Simulation summary

r²SCAN predicts that AlAs (F-43m) with C on 1.56% of the As sites (3.4×10²⁰ cm⁻³) (periodic array of neutral dopants, at the undoped r2SCAN lattice, no spin-orbit coupling) (remark: not checked against measurements) has a dopant-induced VB edge shift (host-core reference) of 0.033 eV, a fraction of spectral weight preserved at the valence band edge of 99 %, a C share of the VB edge of 0.9 %, a doping-induced conduction band edge shift (aligned at the host cores) of 0.017 eV, a conduction-band-edge spectral weight after doping of 99 % and a C character at the bottom of the conduction band of 0.5 %.
GGA-PBEsol gives a lone Os ad-atom on Pt(100) (remark: the same calculation in r2SCAN+rVV10 missed its lab check on metal adatoms; the adatom is metastable, as it's lower once it enters or rearranges the surface) an E_ads (vs. isolated atom, negative = bound) of -7.287 eV.